{"formula": "Ac2AsH2Cl", "sg": "P-3m1", "xc": "HSE06 hybrid DFT", "theoretical minimum vertical gap between the valence and conduction bands [eV]": 2.10, "theoretical fundamental gap including spin–orbit effects [eV]": 2.04, "theoretical lowest direct bandgap including spin-orbit interaction [eV]": 2.04}
{"formula": "CoCd4Po5", "sg": "I-4", "xc": "HSE06 hybrid DFT", "theoretical minimum vertical gap between the valence and conduction bands [eV]": 0.73}